Calculations on Ti2TaSn in Cmcm with optPBE-vdW yield an atomic volume of 18 Å³/atom. With WC, we obtain for CsSnI3 in I4/mcm a calculated minimum direct energy gap of 0.484 eV. With r2SCAN, we obtain for CsK3H3Br in Pmmm an atomic volume of 29 Å³/atom. Calculations on YTiAl in P4/nmm with PBEsol yield an in-plane ρ_0 × λ (⊥ c) of 17.14 10⁻¹⁶ Ω m², a ρλ along the c-axis of 18.01 10⁻¹⁶ Ω m² and a Poisson's ratio (Voigt–Reuss–Hill average) of 0.339.